Computed values

HISS gives a selenium atom occupying a phosphorus lattice site (Se_P) in SnPS3 [No. 14] (1/8 substitution) (remark: doubtful: the cells may differ in a second way, such as a distortion that only some of them made, so their differences needn't come from the stated change) a calculated widest gap near the Fermi level of 1.524 eV and a calculated gap between filled and empty levels of 1.524 eV.